Computed values

## CePtSn in F-43m
r²SCAN results
computed energy gap: 0.2 eV

## KSmO₂ in R-3m
HSE06 results
remark: 4f levels left out
computed energy gap: 5.3 eV